1. CsLuS₂O₈ (space group P3̄m1, #164): SevenNet-0 (machine-learned potential) volume 18.7 Å³/atom
2. TaSnSe₂ (space group P6̄m2, #187): MS-PBEl volume 23.6 Å³/atom
3. Cd3Zn2Te5 (space group R3m): HSE06 volume 32.8 Å³/atom
4. Y₈Ru₂CoNi (space group P422, #89): PBEsol volume 23.0 Å³/atom
5. ordered Ga₀.₄Al₀.₆P₀.₈As₀.₂ (space group Imm2, #44), +2.4% equibiaxial strain in (010): GFN1-xTB (tight binding) volume 22.6 Å³/atom
6. Hf3Sc2Zn (space group P4/mmm): vdW-DF3-opt2 volume 20.6 Å³/atom
7. ordered Sn₀.₂₅Ge₁.₇₅C (space group P3m1, #156), +1% uniaxial deformation along [112̄0]: PET-MAD-S 1.6 (machine-learned potential) volume 16.0 Å³/atom
8. ZnThBr6 (space group C2/m): r2SCAN+D3(BJ) volume 31.9 Å³/atom